Task: estimate the RPBE result for the (0001) facet of Ru (t_film = 10.7 Å).
Answer: average DOS within approximately ±0.2 eV of the Fermi level 1.222 states/eV per atom

Q: What does PET-OMAD-S (machine-learned potential) give for the (100) surface of orthorhombic Cu2GeSe3 in Imm2 (6.0 Å film)?
A: The surface formation energy is 0.37 J m-2.

Q: What does r2SCAN meta-GGA give for Co3 Ni1 Si4 in R3, No. 146?
A: The cell volume per atom is 10.6 A^3/atom.

Q: What does r2SCAN meta-GGA give for V(Ga)× in As1 Ga1 (cell size N_atoms = 32)?
A: The mean outward NN displacement Δr around the defect is -0.140 Å and the maximum displacement of a host atom from its unrelaxed position is 0.140 Å.